DFT results

r²SCAN+rVV10 with PBEsol's Born charges and ε∞ run on perovskite SrZrO3 with 4 Sr replaced by Ba in a supercell of 8 formula units, one quasi-random cell, stress-free, space group Pmm2, pseudocubic axes a ≤ b ≤ c, single domain at 0 K and fixed strain (remark: not checked against measurements) finished: a-axis relative permittivity between −1 and +1 MV/cm = 50.5, field-induced polarization along a at 1 MV/cm = 4.39 μC/cm², energy storage density (ESD) for a field of 1 MV/cm parallel to a = 2.18 J/cm³
rev-vdW-DF2 run on decomposition of adsorbed RuO(acac) to adsorbed Ru(acac) and an adsorbed O atom on Ru(0001), acac: acetylacetonate finished: Ru-O bond length in the transition state (breaking bond) = 2.54 angstrom, absolute value of the transition-state imaginary frequency, frozen slab = 187 1/cm, q_Bader(ads) at the TS = -0.82 e, ZPE difference between transition state and initial state = 0.02 eV
RPBE + harmonic transition-state theory on rescaled rev-vdW-DF2 geometries and vibrations run on H out-diffusion at the Ni/Si-terminated NiSi(010) surface, axes b < a < c, 1.7 H atoms/nm², from its most stable site 2.15 to 4.3 Å deep to that up to 2.15 Å deep, no tunneling (remark: not checked against measurements) finished: log₁₀ rate constant (s⁻¹) at 200 °C = 10.9, log₁₀ rate constant (s⁻¹) at 300 °C = 11.3, log₁₀ rate constant (s⁻¹) at 400 °C = 11.6
LAK on r²SCAN geometries run on a-InGaZnO4 (cooling rate 3 K/ps), Zn atom (bonded to 4 O; 3.97 Å from the defect) at interstitial H (charge -1; as a hydroxyl; nearest metals Ga at 2.6 Å, Ga at 2.6 Å, Zn at 3.1 Å, Zn at 3.1 Å and Zn at 3.2 Å) (remark: such values missed their lab check; a learned potential made the glass; metals trap two of the electrons, and in HSE06 such forms are almost never as stable as charge +1; includes a lasting rearrangement of the glass) finished: ⁶⁷Zn quadrupolar coupling constant C_Q = 29.7 MHz
harmonic transition-state theory on r²SCAN+rVV10//rev-vdW-DF2 run on the reaction CH3NCH* → CH3N* + CH* on Al/Sc-terminated Al3Sc(111) (remark: the same calculation in rev-vdW-DF2 missed its lab check on barriers) finished: log10(kf/s⁻¹) at 200 °C = 5.6, log10(kf/s⁻¹) at 300 °C = 6.9, log10(kf/s⁻¹) at 400 °C = 7.8, log10 of the reverse reaction rate per site in s⁻¹ at unit coverages and 300 °C = -0.7
r²SCAN+rVV10 run on a shorted capacitor of polar (Pca21) Hf0.5Zr0.5O2 (111) between Ru(0001) electrodes, 6 cation planes thick, ordered alloy, hcp Ru strained to fit the film, abrupt single-domain model, polarization counted from cubic fluorite, with 1/4 O added for each outermost cation at its top interface, polarized toward the top interface (remark: the same calculation in HSE06 missed its lab check) finished: electron barrier height for polarization directed away from the interface = 1.83 eV, conduction-band offset from the electrode Fermi level (P toward the interface) = 1.97 eV, p-type SBH (polarization away from the interface) = 2.76 eV, hole Schottky barrier height with polarization pointing toward the interface = 2.63 eV
B2GP-PLYP-D3(BJ)//ωB97X-D3(BJ) run on gas-phase dissociative electron attachment e⁻ + Co(acac)3 → Co(acac)2 + acac⁻, acac: acetylacetonato (remark: not checked against measurements) finished: thermochemical threshold at 0 K = -1.19 eV
ωB97X-D3(BJ) run on gaseous n-C3F7OCH3⁻, doublet, in loosely held pieces, anion of: heptafluoropropyl methyl ether finished: shortest C–H interatomic distance = 1.094 angstrom, shortest C–O interatomic distance = 1.237 angstrom, shortest C–F interatomic distance = 1.339 angstrom, shortest C-C distance = 1.555 Å
HSE06 ΔSCF on r²SCAN+rVV10 geometries run on (0001)-oriented β-Si3N4 with surface concentrations of 6.0 × 10¹⁴ NH2/cm² and 6.0 × 10¹⁴ NH/cm², Zr atom (in Cl3Zr; bonded to 3 Cl, and to 4 N of the surface) of the adsorbed product of the step N-H* + ZrCl4 → N-ZrCl3* + HCl, at a coverage of 0.67/nm² (remark: its lab check passed, but had no case like this; its calibration, in a metal, may not carry over; the product may have lower forms; less sure, as electrons probably drifted into a level that the hole pulls down; less sure for a transition metal in a compound) finished: Zr 3d5/2 XPS peak position on a binding-energy scale zeroed at the adsorbate-free surface's vacuum level and calibrated with one measured line = 185.43 eV
DFT-PBEsol run on cubic molybdenum in Im-3m, no. 229, ruthenium impurity atom on the (110) facet, substitutional Ru on a step-edge Mo site of unreconstructed vicinal (5 4 -1), 11.5 Å wide terraces, one Ru every 8.1 Å along the [1-11] step direction finished: vertical position with respect to the bulk-terminated step edge (positive upward) = -0.26 angstrom, lateral distance from the unrelaxed step edge (positive towards the lower terrace) = -0.14 angstrom, shortest Ru-Mo interatomic distance = 2.47 angstrom
r²SCAN+rVV10 run on α-cristobalite SiO2(101) surface with 4.9 single silanols/nm², etch step (*O)2SiCl2 + HF(g) → (*O)SiCl2F + *OH (HF breaking the Si-O back bond; once the site has reacted with 1 HCl), lateral cell size: 1.63 nm² finished: change in zero-point energy from the adsorbed reactant to the transition state = -0.07 eV, ZPE(TS) − ZPE(separated reactants) = 0.01 eV, ZPE correction to E_ads (before reaction) = 0.08 eV, vibrational zero-point correction to the product energy with respect to the infinitely separated reactants = 0.11 eV
rev-vdW-DF2//r²SCAN+rVV10 run on non-crystalline HfO2 with 6.7 surface OH groups per square nanometer, reaction O-H* + HfCp2Me2 → O-Hf(C5H5)Me2* + CpH (HfCp2Me2 = bis(cyclopentadienyl)dimethylhafnium) at a full inhibitor layer of bis(dimethylamino)dimethylsilane (bound by SiMe2(NMe2)2 + H* → SiC4H12N* + C2H7N; 1.7 per nm²), 1.19 nm² periodic slab model (remark: not checked against measurements; from a constrained structure, not a true saddle; includes a rearrangement of the surface; one patch of a glass that a learned potential made; the true top may be higher) finished: ETS − E(separated reactants) = 2.12 eV, ETS − EIS, with the adsorbed state as initial state (IS) = 2.64 eV, shift of the transition-state energy by the inhibitor, inhibited less uninhibited surface, each at its best site = 1.89 eV